First-principles data

Within DD-RSH-CAM, Nb-site Pb (PbNb) in rhombohedral lithium niobate [R3c] (remark: this charge state isn't settled) is found to have a nearest-neighbour Pb–O distance, charge state +3 of 2.04 Å, a Pb off-site displacement, q = +3 of 0.16 Å, a nearest-neighbour Pb–O distance, charge state +1 of 2.04 Å, a Pb off-site displacement, q = +1 of 0.12 Å, a nearest-neighbour Pb–O distance, charge state -1 of 2.07 Å and a Pb off-site displacement, q = -1 of 0.05 Å.